compound & symmetry & functional & remark & E$_{f}$ [eV per atom] \\
\hline
Sc$_{2}$Si$_{3}$ & Fdd2 & rSCAN & doubtful: it includes the strain energy of another functional's geometry & -0.63 \\
Li$_{6}$Cl$_{2}$IBr$_{3}$ & P1 & r2SCAN & - & -1.85 \\